First-principles data

TiW7 [R-3m], spin-orbit: if heavy / the Boltzmann equation for a metal (on r2SCAN's electron-phonon coupling, with PBEsol's spin-orbit correction) / phonon-limited electrical resistivity at 300 K (r2SCAN, including any spin-orbit correction) 6.59 μΩ-cm / electron-phonon resistivity at 300 K along the direction of highest conductivity 6.37 μΩ-cm / resistivity anisotropy ρ_max/ρ_min 1.05 / electron MFP at 300 K (r²SCAN, incl. SOC correction if any) 19.0 nm / Drude momentum relaxation time of electrons at 300 K in r2SCAN, with any spin-orbit coupling correction included 22.5 fs / line resistivity at 8 nm linewidth and 300 K (square cross-section, r2SCAN with any spin-orbit coupling correction) 16.9 μΩ-cm
Sc3SiSe2 [P-3m1], spin-orbit: if heavy / phonons alone in r2SCAN, at 300 K / phonon-limited electrical resistivity at 300 K (r2SCAN, including any spin-orbit correction) 27.99 μΩ-cm / electron MFP at 300 K (r²SCAN, incl. SOC correction if any) 7.2 nm
Nb2SiC [P6_3/mmc], spin-orbit: if heavy / phonons alone in r2SCAN, at 300 K / phonon-limited electrical resistivity at 300 K (r2SCAN, including any spin-orbit correction) 18.67 μΩ-cm / electron MFP at 300 K (r²SCAN, incl. SOC correction if any) 9.1 nm
ScNb2B6 [P6/mmm], spin-orbit: if heavy / phonons alone in r2SCAN, at 300 K / phonon-limited electrical resistivity at 300 K (r2SCAN, including any spin-orbit correction) 9.29 μΩ-cm / electron MFP at 300 K (r²SCAN, incl. SOC correction if any) 14.3 nm
TiNb5 [C2/m], spin-orbit: if heavy / phonons alone in r2SCAN, at 300 K / phonon-limited electrical resistivity at 300 K (r2SCAN, including any spin-orbit correction) 62.23 μΩ-cm / electron MFP at 300 K (r²SCAN, incl. SOC correction if any) 1.3 nm
ZrNbSi [I4/mmm], spin-orbit: if heavy / phonons alone in r2SCAN, at 300 K / phonon-limited electrical resistivity at 300 K (r2SCAN, including any spin-orbit correction) 17.44 μΩ-cm / electron MFP at 300 K (r²SCAN, incl. SOC correction if any) 9.1 nm
Th2Ge3Sb [Amm2], spin-orbit: if heavy / the Boltzmann equation for a metal (on r2SCAN's electron-phonon coupling, with PBEsol's spin-orbit correction) / phonon-limited electrical resistivity at 300 K (r2SCAN, including any spin-orbit correction) 32.27 μΩ-cm / electron-phonon resistivity at 300 K along the direction of highest conductivity 22.24 μΩ-cm / resistivity anisotropy ρ_max/ρ_min 4.88 / electron MFP at 300 K (r²SCAN, incl. SOC correction if any) 7.8 nm / Drude momentum relaxation time of electrons at 300 K in r2SCAN, with any spin-orbit coupling correction included 11.5 fs / line resistivity at 8 nm linewidth and 300 K (square cross-section, r2SCAN with any spin-orbit coupling correction) 40.1 μΩ-cm
Ir, spin-orbit: if heavy / the Boltzmann equation for a metal (on r2SCAN's electron-phonon coupling, with PBEsol's spin-orbit correction) / phonon-limited electrical resistivity at 300 K (r2SCAN, including any spin-orbit correction) 5.40 μΩ-cm / electrical resistivity due to phonon scattering at 300 K in the direction of highest conductivity (r²SCAN plus any spin-orbit coupling correction) 5.40 μΩ-cm / ratio of worst-direction to best-direction resistivity in r2SCAN, after any SOC correction 1.00 / electron MFP at 300 K (r²SCAN, incl. SOC correction if any) 7.8 nm / Drude relaxation time at 300 K 8.9 fs / line resistivity at 8 nm linewidth and 300 K (square cross-section, r2SCAN with any spin-orbit coupling correction) 11.0 μΩ-cm
LuCu4Be [P-6m2], spin-orbit: if heavy / the Boltzmann equation for a metal (on r2SCAN's electron-phonon coupling, with PBEsol's spin-orbit correction) / phonon-limited electrical resistivity at 300 K (r2SCAN, including any spin-orbit correction) 15.16 μΩ-cm / electrical resistivity due to phonon scattering at 300 K in the direction of highest conductivity (r²SCAN plus any spin-orbit coupling correction) 12.43 μΩ-cm / ratio of worst-direction to best-direction resistivity in r2SCAN, after any SOC correction 1.37 / electron mean free path λ (300 K) 6.02 nm / Drude momentum relaxation time of electrons at 300 K in r2SCAN, with any spin-orbit coupling correction included 8.0 fs / line resistivity at 8 nm linewidth and 300 K (square cross-section, r2SCAN with any spin-orbit coupling correction) 17.8 μΩ-cm
Sc3AsS2 [Immm], spin-orbit: if heavy / phonons alone in r2SCAN, at 300 K / phonon-limited electrical resistivity at 300 K (r2SCAN, including any spin-orbit correction) 22.37 μΩ-cm / electron MFP at 300 K (r²SCAN, incl. SOC correction if any) 5.5 nm
CaCu3Zn2 [Cmmm], spin-orbit: if heavy / phonons alone in r2SCAN, at 300 K / phonon-limited electrical resistivity at 300 K (r2SCAN, including any spin-orbit correction) 8.41 μΩ-cm / electron mean free path λ (300 K) 11.5 nm
Na5Ca2 [R-3m], spin-orbit: if heavy / phonons alone in r2SCAN, at 300 K / phonon-limited electrical resistivity at 300 K (r2SCAN, including any spin-orbit correction) 6.38 μΩ-cm / electron MFP at 300 K (r²SCAN, incl. SOC correction if any) 27.4 nm